* TaNb4CN4 (I4mm): HSE06 (remark: doubtful: it includes the strain energy of another functional's geometry) formation enthalpy -1.0 eV/atom
* KRb2TiCl6 (R-3): r²SCAN formation enthalpy -2.2 eV/atom
* Ti2Se3 (P21/m): PET-OMat-S (machine-learned potential) formation enthalpy -1.2 eV/atom
* Ti3Cu2O (P4132): HSE06 (remark: doubtful: it includes the strain energy of another functional's geometry) formation enthalpy -0.9 eV/atom
* YAgOSe (R-3m): r²SCAN+rVV10 formation enthalpy -2.1 eV/atom
* AuCuF6 (P21/c): HSE06 (remark: doubtful: it includes the strain energy of another functional's geometry) formation enthalpy -1.1 eV/atom
* ZrTe2 (R-3m), two-dimensional crystal, thickness 1 layer: MS-PBEl (remark: doubtful: it includes the strain energy of another functional's geometry) formation enthalpy -0.9 eV/atom
* powellite (CaMoO4): PBEsol formation enthalpy -2.6 eV/atom; vs lab value: formation enthalpy -1546 kJ/mol (tetragonal, 298 K)
* Nb4Mn4Ru4AlGa3 (P-43m): OFR2 (remark: doubtful: it includes the strain energy of another functional's geometry) formation enthalpy -0.3 eV/atom
* Al2GeSe (I-42d): PET-OMAD-S+D3(BJ) (machine-learned potential) formation enthalpy -0.3 eV/atom
* Pd8Se7S (P1): r²SCAN formation enthalpy -0.4 eV/atom
* Sc4Al2As5Se (P1): MACE-MPA-0 (machine-learned potential) formation enthalpy -1.0 eV/atom
* SrBiF5 (C2/c): vdW-DF3-opt2 (remark: doubtful: it includes the strain energy of another functional's geometry) formation enthalpy -3.2 eV/atom
* HfZrN2O (I4mm): LDA (remark: doubtful: it includes the strain energy of another functional's geometry) formation enthalpy -2.5 eV/atom
* Ga6PAs5 (C2): LDA (remark: doubtful: it includes the strain energy of another functional's geometry) formation enthalpy -0.3 eV/atom
* Mg3Zn2Sn (P4/mmm): LDA (remark: doubtful: it includes the strain energy of another functional's geometry) formation enthalpy 0.0 eV/atom
* tetragonal double perovskite Sr2ZnWO6: r²SCAN+D3(BJ)-ATM formation enthalpy -2.7 eV/atom
* Zr8MoWGe6 (I-42m): LDA (remark: doubtful: it includes the strain energy of another functional's geometry) formation enthalpy -0.8 eV/atom
* HfTa5Mn6 (Cmmm): r²SCAN (remark: doubtful: it includes the strain energy of another functional's geometry) formation enthalpy -0.1 eV/atom
* Nb4C5 (I4/m): PET-OMat-S (machine-learned potential) formation enthalpy 0.0 eV/atom
* Ti4Ag4Cu4Al3Ga (P-43m): r²SCAN formation enthalpy -0.1 eV/atom
* Co6BSn2 (Fm-3m): SevenNet-0 (machine-learned potential) formation enthalpy -0.1 eV/atom
* Mn2SnS6 (C2/m): LDA (remark: doubtful: it includes the strain energy of another functional's geometry) formation enthalpy -0.5 eV/atom
* Pd3Au3Ag3In5Sn (R3): PBEsol formation enthalpy -0.2 eV/atom
* VAgAl2 (P4/mmm): PET-OMat-S (machine-learned potential) formation enthalpy -0.1 eV/atom
* LaY3Te4O4 (C2): r²SCAN formation enthalpy -2.5 eV/atom
* CuAlTe2 (Pm), two-dimensional crystal, thickness 1 layer: rVV10 formation enthalpy -0.1 eV/atom
* Cs2ZnCl2F3 (Cmmm): LDA formation enthalpy -2.4 eV/atom
* TiW2CrN2 (P4mm): MACE-MPA-0 (machine-learned potential) formation enthalpy -0.7 eV/atom
* Sc4Ag2ZnGa (R-3m): SOGGA (remark: doubtful: it includes the strain energy of another functional's geometry) formation enthalpy -0.4 eV/atom
* Sc2Se3 (R-3c): OFR2 (remark: doubtful: it includes the strain energy of another functional's geometry) formation enthalpy -1.8 eV/atom
* RuCo4In2Ga (I4mm): r²SCAN (remark: doubtful: it includes the strain energy of another functional's geometry) formation enthalpy 0.1 eV/atom